compound; space group; theory; result
BiMg7; #187; r2SCAN+rVV10; formation energy -0.04 eV/atom
MoSCl; P-1; optB88-vdW; density 4.58 g/cm³
SrCs2I4; #122; r2SCAN+rVV10; net magnetic moment 0.00 μB/atom
Be15Rh2Li2; #166; DFT-PBE; "shear modulus 71 GPa; Young's modulus 171 GPa"